Simulation summary

| Compound | Symmetry | Case | Functional | Remark | Result |
|---|---|---|---|---|---|
| B3 AlAs | - | nickel-for-aluminum substitution (Ni_Al) | r²SCAN | this charge state isn't settled | Bader charge on Ni for defect charge state q = 0 0.42 e |
| bare TiN(100) slab | - | reaction CH3S* → CH3* + S* at a full inhibitor layer of methanethiol (bound by MeSH → CH3S* + ½ H2; 6.2 per nm²), in-plane cell area 1.78 nm² | transition-state theory on r2SCAN+rVV10 | this method missed its lab check on layers' densities and losses; the products may lie far above their lowest places | log kb (base 10, backward reaction, s⁻¹) at 250 °C 4.4 |
| amorphous oxide of In and Zn in the atomic ratio 1:3 | - | O atom (neighbours Zn at 1.88 Å (which has 3 O), In at 2.13 Å (5 O), In at 2.26 Å (6 O), In at 2.41 Å (5 O); 2.52 Å from the defect) at an O vacancy (charge +1; the missing O was bonded to 2 In and 2 Zn; nearest metals Zn at 1.8 Å, In at 2.1 Å, Zn at 2.2 Å, In at 2.9 Å and Zn at 3.0 Å) | HSE06 on r2SCAN geometries | a learned potential made the glass; it may ionize in a larger cell; this form is never the stable one in HSE06 | s contribution to the local spin moment in the PAW sphere 0.006 electrons; p component of the local spin magnetization in the PAW sphere 0.046 electrons |
| Ge | Fd-3m | compressive loading in the [110] direction, uniaxial stress state | r²SCAN | - | transverse strain ε⊥ orthogonal to [001] and the load under an applied compressive strain of 12% 1.2 %; transverse strain ε⊥ orthogonal to [001] and the load under an applied compressive strain of 14% 2.2 %; transverse strain ε⊥ orthogonal to [001] and the load under an applied compressive strain of 15% 3.0 %; transverse strain ε⊥ orthogonal to [001] and the load under an applied compressive strain of 15.5% 3.5 %; transverse strain ε⊥ orthogonal to [001] and the load under an applied compressive strain of 16% 5.4 % |
| adsorbate-free Rh(111) | - | C atom (bonded to O and 2 C, and to Rh of the surface; C-O 1.37 Å, C-C 1.47 to 1.52 Å, C-surface Rh 2.12 Å) of intact adsorbed hexafluoroacetylacetone (enol), adsorbed at a surface density of 1.01 × 10¹⁴ per cm² | PBEsol ΔSCF on r2SCAN+rVV10 geometries | its lab check passed, but had no case like this | Fermi-referenced C 1s XPS binding energy calibrated to a single measured peak 285.48 eV |
| Al-rich antiphase boundary formed on (1 0 0) between domains of CsCl-type RhAl displaced by 1/2[1 -1 1] | - | - | r2SCAN + Landauer transport | this method missed its lab check on pure metals' clean boundaries | specific resistance 1.17 fΩ m²; average electron reflection coefficient 35.5 %; conductance per area from the Landauer formula 0.3030 ×10¹⁵ S/m² |
| the gas-phase reaction MoF6 + SiH3NHSiH3 → Mo(N(SiH3)2)F5 + HF | - | second reactant: a molecular model of an imide bridge; surface modeled: silicon nitride | CCSD(T)//ωB97X-D3(BJ) | not checked against measurements | enthalpy of reaction at 298 K 2.5 kJ/mol |
| Ru(acac)3* → Ru(acac)2* + acac* on H-precovered Ru(0001) (5.0 H/nm²) | - | 1.59 nm² cell, acac: acetylacetonate | RPBE//rev-vdW-DF2 | the search may have missed a lower arrangement of the layer; any barrier to entering the layer is left out; DFT didn't follow the whole path | transition-state energy relative to the gas-phase reactant 1.60 eV |
| hydrogenated amorphous silicon carbonitride (SiCN:H) with 39% H (modelled as Si36N22C28H54) | - | reaction Si-C + H2S → Si-SH + H-C of one molecule with one Si-C bond, at one 1.92 Å bond picked for a low transition state, with the attacked Si bonded to 2 N and 2 C, and the leaving C to 1 H and 3 Si at angles of 93°, 102° and 146° to the bond | r2SCAN on r2SCAN+rVV10 geometries | the same calculation in r2SCAN+rVV10 missed its lab check on reaction energies; the glass is a bond-switching model | overall reaction energy from the free gas molecule and guest-free glass to the product (negative if downhill) -0.29 eV |
| Br2 precursor or gas species adsorbed on hydroxylated anatase TiO2(001), terminal OH site density 4.7/nm² | - | adsorbed as the whole molecule, 0.78 per square nanometre | r2SCAN+rVV10 | the real surface's reconstruction is left out | shortest bond length between an Br atom of the adsorbate and an O atom of the surface 2.51 Å; smallest H-acceptor separation among surface-donated O-H···Br hydrogen bonds 2.51 Å; largest Br-Br bond length change upon adsorption 0.054 Å |
| interstitial H in amorphous In-Zn oxide (In:Zn = 1:1) | - | charge 0, with H bonded to Zn at 1.72 Å, Zn at 1.87 Å, and 2.23 Å from the nearest O | r²SCAN | a learned potential made the glass | Bader net charge on hydrogen -0.16 e |
| otherwise hydrogen-covered silicon (110) face | - | band of the bend of GeH bonded to Ge and two Si (2 modes per cell) at the reacting site before the step Cl* + H* → HCl(g) (at two bonded surface atoms (Ge-Cl and Ge-H)), 1.3 nm² per periodic cell | r2SCAN+rVV10 | - | lower end of the band's harmonic frequency range 564 cm-1; ω_harm (highest mode of the band) 586 cm-1 |
| isolated neutral Cl–Os diatomic system | - | head-on approach along the lowest potential curve found, at the stated c.m. energy | scalar-relativistic r2SCAN | not checked against measurements | distance of closest approach at 300 eV 0.829 Å; distance of closest approach at 1000 eV 0.595 Å; distance of closest approach at 3000 eV 0.421 Å |
| sinoite (Si2N2O) | - | nitrogen–hydrogen complex (N_O–H_i), charge 0, Cs symmetry, local vibrational mode: the 2nd highest of 2, a bend or wag of H across its bond to N | RPBE at r2SCAN's lattice | may lie within the host's longitudinal optical band | harmonic frequency ω 1205 cm-1 |
| gas-phase dissociation AlH2(NHMe)⁺ → AlH(NHMe)⁺ + H | - | - | ωB97M-V//ωB97X-D3(BJ) | not checked against measurements | dissociation energy (T = 0 K) 1.69 eV |
| hydroxylated ZrO2(-111) in the monoclinic phase, with 4.5 bridging OH/nm² | - | reaction O-H* + MoOF4 → O-MoF4(OH)*, in-plane cell area 1.33 nm² | optB88-vdW//r2SCAN+rVV10 | not checked against measurements; other bonds change too | energy of the adsorbed products relative to the separated reactants -2.42 eV |
| aqueous conversion of [NbOF3(OH)2]²⁻ (octahedral, singlet) to [NbO2F3]²⁻ (trigonal bipyramidal, singlet) | - | balancing H2O in the liquid state | r2SCAN-D4/SMD//B3LYP-D4 with no outer waters | not checked against measurements | standard Gibbs energy change (ΔG°, 25 °C) 11.6 kJ/mol |
| gaseous Ni(MeCp)2 | - | name: bis(methylcyclopentadienyl)nickel | binary-encounter-Bethe (BEB) theory on Hartree-Fock orbitals with an ωB97M-V threshold | not checked against measurements; Hartree-Fock's electronic state may differ from DFT's | total ionisation cross section σ_ion for 8 eV electrons 0.373 Å²; total ionisation cross section σ_ion for 10 eV electrons 1.44 Å²; total ionisation cross section σ_ion for 12 eV electrons 2.93 Å²; total ionisation cross section σ_ion for 15 eV electrons 5.27 Å²; total ionisation cross section σ_ion for 20 eV electrons 10.9 Å²; total ionisation cross section σ_ion for 30 eV electrons 19.5 Å² |
| the transition state in the aqueous cleavage of the Ti-O bond of Ti(OH)3-OTi(OH)3 (a cluster model of TiO2) by OH⁻ | - | 3 further explicit waters, etchant at 1 mol/L, hydrolysis; at this point: Ti-O breaks | ωB97M-V/SMD//B3LYP-D4 | - | Ti(central)–O(leaving) Wiberg index 0.08; partial charge on the central Ti from IAO population analysis 1.51 e; intrinsic atomic orbital (IAO) charge of the departing oxygen -0.84 e |
| AlCl2 adsorbate on Mo(111) | - | - | rev-vdW-DF2 | this method missed its lab check | formation energy with Al(s), HCl(g) and H2(g) as reference states -4.99 eV |
| layered hexagonal (held flat) GaN with Y on 16.7% of the cation sites | - | stress-free, one quasi-random Ga40Y8N48 cell | r2SCAN+rVV10 | not checked against measurements | energy above the wurtzite phase 358.5 meV per formula unit |
| amorphous oxide of In and Zn in the atomic ratio 5:1 | - | O atom (bonded to 3 In and 1 Zn at 2.07 to 2.28 Å), pristine structure from quench run 2 | r²SCAN | such values missed their lab check; a learned potential made the glass | ¹⁷O quadrupole coupling constant (C_Q) 3.43 MHz; EFG asymmetry parameter η 0.69 |
| alpha-quartz GeO2 | P3121 | interstitial Ti, with the pure elements as reservoirs | rev-vdW-DF2 with HSE06 band edges | a lower state may be missing; not checked against measurements | formation energy ΔEf with the Fermi level at the center of the bandgap -4.25 eV; lowest-formation-energy charge state at midgap 2 e |
| hydroxylated monoclinic HfO2 (-111) facet with 2.3 terminal OH and 2.3 μ-OH groups per nm² | - | C atom (in C6H17HfN2O; bonded to 3 H and C; one of 2 alike) of the adsorbed product of the step O-Hf(NEtMe)3* + H2O → O-Hf(NEtMe)2(OH)* + HNEtMe (earlier: Hf(NEtMe)4 binds at O-H and loses NEtMe as HNEtMe), adsorbed at a surface density of 0.76 × 10¹⁴ per cm² | r2SCAN on r2SCAN+rVV10 geometries | the product may have lower forms | Bader atomic charge q(C) in the electronic ground state -0.02 e; Bader atomic charge q(C) in the core-hole final state, hole charge counted -1.09 e; Bader electron gain ΔN of the adsorbate in response to core ionization (overestimates the transferred charge) 0.12; range (max − min) of C 1s shifts over like atoms in the initial-state approximation 0.22 eV |
| Gd substituting for Hf paired with an O vacancy at the 180° domain wall on (010) in polar orthorhombic (Pca2₁) Hf0.5Zr0.5O2 | - | for a complex in the +1 charge state at (0, 0, 0) and (0.25, -0.25, -0.25) of the nonpolar parent cell, one per 53 Å² of wall, 3-fold oxygen site, cation layers alternating along c, tetragonal distortion inverted, polar layers in registry, Pbca-like wall advancing as O moves through the cation plane | r2SCAN on r2SCAN+rVV10 geometries | not checked against measurements | activation energy for motion of an equal area of pristine domain wall 0.774 eV |
| first intermediate in the aqueous cleavage of the Si-N bond of Si(NH2)3-NH2 (a cluster model of silicon nitride) by two HF | - | 3 further explicit waters, etchant at 1 mol/L, its parts already together, associative path; at this point: adduct | ωB97M-V/SMD//B3LYP-D4 | - | Si(central)–N(leaving) Wiberg index 0.41; partial charge on the central Si from IAO population analysis 1.76 e; intrinsic atomic orbital (IAO) charge of the departing nitrogen -0.77 e; Wiberg bond index of the newly formed Si–F bond 0.45 |
| CH3Cl adsorbed on Si-terminated MnP-type RhSi(011) (axes b < a < c) | - | - | rev-vdW-DF2 | - | ΔE_ZPE,ads 0.02 eV; net charge of the adsorbed species by Bader analysis 0.03 e; work function shift on adsorption at 1 adsorbate per 1.58 nm² -0.39 eV; highest harmonic wavenumber of the adsorbate 3089 cm-1 |
| amorphous oxide of In and Ga in the atomic ratio 3:1 | - | O atom (bonded to 2 In and 1 Ga; 2.78 Å from the defect) at interstitial H (charge +1; as a hydroxyl; nearest metals In at 2.5 Å, In at 2.7 Å, In at 2.7 Å, In at 2.9 Å and In at 3.0 Å) | r²SCAN | not checked against measurements; a learned potential made the glass; includes a lasting rearrangement of the glass; without the cell's charged background, about 0.2 eV higher per unit of positive charge; with the core hole its sign may differ | ΔEB(O 1s, initial state) with respect to the pristine-film O average -0.59 eV; initial-state ΔBE(O 1s) vs. the same atom without the defect 0.14 eV |
| polar orthorhombic (Pca21) HfO2 with Si on 6.25% of the cation sites | - | (001) film at -2% biaxial strain, one quasi-random Hf30Si2O64 cell, uniform polarization reversal with oxygen crossing the cation planes, through Pbcm | GGA-PBEsol | the same calculation in r2SCAN+rVV10 missed its lab check; real films switch at far lower fields | intrinsic coercive field from the maximum slope of the switching path, forward 20.1 MV/cm; ideal coercive field from the steepest point of the switching energy profile, backward 19.2 MV/cm |
| calcium fluoride CaF2 | Fm-3m | sulfur-for-fluorine substitution (S_F) | DD-RSH-CAM | this method missed its lab check on levels | emission bandwidth at 300 K for hole capture by a center of charge -1 0.74 eV |
| amorphous Ta2O5 with 4.7 OH per nm² | - | reaction O-H* + Zr(NMe2)4 → O-Zr(NMe2)3* + HNMe2 (first ligand exchange), 1.27 nm² cell | r2SCAN+rVV10 | one patch of a glass that a learned potential made | TS distance between the H and N atoms that become bonded 1.58 Å; TS distance between the Zr and O atoms that become bonded 2.22 Å; R(O-H) in the transition-state geometry, bond broken 1.06 Å; R(Zr-N) in the transition-state geometry, bond broken 2.26 Å; lower bound on the imaginary frequency of the transition state 52 cm-1 |
| otherwise uncovered Si(001)-2×1 surface, one Sb atom buried just below the reacting site | - | reaction H* + H* → H2(g) (recombinative desorption) at neighbouring atoms of two dimers in one row (Si-H and Si-H), in-plane supercell area 2.36 nm² | transition-state theory on r2SCAN+rVV10 | this method missed its lab check on barriers | log10 k (k in s⁻¹) at 400 °C -2.2; log10 k (k in s⁻¹) at 600 °C 1.6; log10 k (k in s⁻¹) at 800 °C 3.9; log10 k (k in s⁻¹) at 1000 °C 5.5 |